Computed values

* Mn5Si3-type Zr5Si3 (P63/mcm): DFT (r2SCAN) net magnetic moment 0.0 μB per atom